DFT results

compound, case, functional, effective coordination number of Sr, mean bond length of Sr [Å], effective coordination number of Hf, mean bond length of Hf [Å], effective coordination number of Zr, mean bond length of Zr [Å]
"Pca2₁ Hf0.5Zr0.5O2 with 3.12% Sr on cation sites, compensated by vacancies on 1.56% of O sites", "polar-phase (001) in-plane lattice, ε_∥ = 0%, this phase in its lowest-energy epitaxial orientation, single quasirandom Zr16Hf15SrO63 supercell", r2SCAN+rVV10, 6.3, 2.440, 6.7, 2.129, 6.6, 2.143